First-principles data

With r²SCAN on HSE06 geometries, we obtain for a defect pair of W incorporated on the Hf sublattice and the O vacancy in monoclinic hafnia (charge -2, spin 1, on the O site with 3 Hf at a mean 2.08 Å, about C1 symmetry, nucleus: Hf with 7 O at 2.04 to 2.25 Å, 3.83 Å from the atom with the most spin) (remark: hardly checked against measurements for such a metal; the ground state is unsure; the isotropic part lacks core polarization) an isotropic ¹⁷⁷Hf hyperfine coupling a of 6.20 MHz and an axial ¹⁷⁷Hf hyperfine coupling b (A∥ = a + 2b) of -0.24 MHz.
With HSE06 hybrid DFT, we obtain for Sr on Hf's site next to Ta on Hf's site in HfZrO4 [Pc] (polar orthorhombic phase, Hf and Zr in alternate (001) planes, charge 0, spin 1/2, about C1 symmetry, nucleus: Hf with 7 O at 2.03 to 2.26 Å, 2.08 Å from the atom with the most spin) (remark: this charge is never the stable one; the isotropic part lacks core polarization) an isotropic ¹⁷⁷Hf hyperfine coupling a of -25.8 MHz and an axial ¹⁷⁷Hf hyperfine coupling b (A∥ = a + 2b) of -0.82 MHz.